OH-terminated a-WO₃ (4.1 OH/nm²) as a model for tungsten native oxide, full inhibitor layer of acetylacetone (enol) (bound by Hacac → C5H7O2* + H*), 1.46 nm² cell, 0.7 molecules per nm² by r2SCAN+rVV10 (remark: one more molecule would fit; one patch of a glass that a learned potential made; this layer may not form) → average O-W distance in the surface bonds 2.03 Å, mean net Bader charge of the largest adsorbed fragment per molecule -0.47 e, μ_cell(inhibited) − μ_cell(uninhibited), positive for the positive end outward 0.71 e Å
bare W(110), inhibitor layer of benzaldehyde (bound by benzaldehyde → C7H5O* + ½ H2), 1.48 nm² cell, 0.7 molecules per nm² by r2SCAN+rVV10 → average O-W distance in the surface bonds 1.97 Å, average C-W distance in the surface bonds 2.37 Å, mean net Bader charge of the largest adsorbed fragment per molecule -2.12 e, μ_cell(inhibited) − μ_cell(uninhibited), positive for the positive end outward 0.34 e Å